Computed values

At the GGA-PBEsol level, AlCuSTe in I212121 (remark: doubtful) shows a static dielectric constant κ of 10.9.